Crystal	Space group	Case	Method	Remark	Result
2H-TaS2	P6_3/mmc, #194	atomically thin sheet, 3 layers	PBE+D3(BJ)	-	density of states within about 0.2 eV of the Fermi level 0.739 states/eV per atom
Heusler NbRu2Al	-	-	vdW-DF-cx	-	density of states within about 0.2 eV of the Fermi level 0.084 states/eV per atom
Ni3Zn2Sn2 (001) surface	C2/m, #12	14.1 Å film	LDA	-	density of states within about 0.2 eV of the Fermi level 0.462 states/eV per atom
HfTaC2 (11-20) surface	R-3m, #166	8.0 Å film	PBEsol	-	density of states within about 0.2 eV of the Fermi level 0.280 states/eV per atom
ZrSnSe4	P2/m, #10	-	PBE+D3(BJ)	-	density of states within about 0.2 eV of the Fermi level 0.233 states/eV per atom
HfZrH4	C2/m	-	PBEsol	-	density of states within about 0.2 eV of the Fermi level 0.183 states/eV per atom
WGeSi (100) surface	I4mm, #107	4.9 Å film	LDA	-	density of states within about 0.2 eV of the Fermi level 0.489 states/eV per atom
CoNiB2	Amm2	(010) surface, 8.8 Å film	PBE	-	density of states within about 0.2 eV of the Fermi level 0.531 states/eV per atom
Ag2CuSn (100) surface	Pmn2_1, #31	7.1 Å film	PBE	-	density of states within about 0.2 eV of the Fermi level 0.324 states/eV per atom
CsCl-type SiRu (110) surface	Pm-3m, #221	6.2 Å film	revPBE	-	density of states within about 0.2 eV of the Fermi level 0.512 states/eV per atom
Hf2ZrCN2 (010) surface	Imm2, #44	9.1 Å film	PBEsol	-	density of states within about 0.2 eV of the Fermi level 0.216 states/eV per atom
MgPb	-	slab cut parallel to the (100) plane, about 11 Å thick (on the ordered crystal's own axes), with In for the outermost Mg	WC	-	density of states within about 0.2 eV of the Fermi level 0.415 states/eV per atom
hexagonal TaSi2 (0001) surface	-	6.6 Å film	revPBE	-	density of states within about 0.2 eV of the Fermi level 0.825 states/eV per atom
VNiP	F-43m	-	PBEsol	-	density of states within about 0.2 eV of the Fermi level 0.879 states/eV per atom; mean Fermi velocity 1.823 10⁵ m/s; spin polarisation near the Fermi level 57.25 %; largest spin moment on one atom 1.462 μB
Nb	-	(110) film, about 12 Å thick, with V for the outermost Nb	PBEsol	-	density of states within about 0.2 eV of the Fermi level 1.439 states/eV per atom; spin polarisation near the Fermi level -13.89 %; largest spin moment on one atom 1.068 μB
AgAl	I4_1/amd, #141	-	RPBE	-	density of states within about 0.2 eV of the Fermi level 0.352 states/eV per atom; mean Fermi velocity 10.35 10⁵ m/s
CoCu2 (110) surface	I4/mmm, #139	5.2 Å film	revPBE	-	density of states within about 0.2 eV of the Fermi level 0.869 states/eV per atom; spin polarisation near the Fermi level -66.29 %; largest spin moment on one atom 1.817 μB
Mn3Ir	-	(0001) film, about 8 Å thick, with Al for the outermost Mn	PBEsol	-	density of states within about 0.2 eV of the Fermi level 0.960 states/eV per atom
AuCuSn2 (010) surface	Imm2, #44	10.7 Å film	PBE	-	density of states within about 0.2 eV of the Fermi level 0.477 states/eV per atom
body-centered cubic Au (110) surface	-	11.5 Å film	PBE+D3(BJ)	-	density of states within about 0.2 eV of the Fermi level 0.307 states/eV per atom
WMo (001) surface	Pmmm, #47	15.6 Å film	PBE	-	density of states within about 0.2 eV of the Fermi level 0.652 states/eV per atom
alpha′-Ag3In	-	-	BLYP	doubtful	density of states within about 0.2 eV of the Fermi level 0.317 states/eV per atom
LaCo2B2 (100) surface	I4/mmm, #139	7.1 Å film	PBE	-	density of states within about 0.2 eV of the Fermi level 0.726 states/eV per atom
Zr3CN2	P-3m1	(10-10) surface, 5.6 Å film	optB88-vdW	-	density of states within about 0.2 eV of the Fermi level 0.523 states/eV per atom